compound	case	functional	remark	energy change of reaction from isolated reactants to adsorbed products [eV]	net reaction energy with reactants and products at infinite separation [eV]
a-Si$_{3}$N$_{4}$ slab terminated by NH$_{2}$ (4.3 nm⁻²) and NH (4.3 nm⁻²)	reaction [CH3O3S]* + Ru(tmm)(CO)3 → [CH3O3S]Ru(tmm)(CO)2* + CO (Ru(tmm)(CO)3 = tricarbonyl(trimethylenemethane)ruthenium) at a full inhibitor layer of methanesulfonic acid (bound by MeSO3H + NH2* → CH3SO3* + NH3; 3.4 per nm²), less one molecule per cell,, slab cell with a surface area of 1.16 nm²	ωB97M-V//r²SCAN+rVV10	not checked against measurements; its edge-sharing tetrahedra may be unusually reactive; one patch of a glass that a learned potential made; the slab has a lower form	0.48	0.67